{"compound": "Zn2SrBaO2Te2", "space_group": "P3m1", "method": "DFT (r2SCAN)", "averaged Ba self-IFC [N/m]": 96, "averaged Sr self-IFC [N/m]": 80, "averaged Zn self-IFC [N/m]": 120, "averaged O self-IFC [N/m]": 128, "averaged Te self-IFC [N/m]": 96}